rev-vdW-DF2 gives Ge_Si in TiSi(210) (top surface layer, Si/Ti-terminated) (axes b < c < a) a vertical position of Ge above the clean surface's outermost atoms of 0.09 Å, a distance of Ge from the ideal lattice position of 0.10 Å, a Ge–Si NN distance of 2.44 Å, a Ge–Ti NN distance of 2.57 Å, a partial charge on Ge from Bader analysis of -1.07 e and a greatest distance moved by a host atom of 0.03 Å.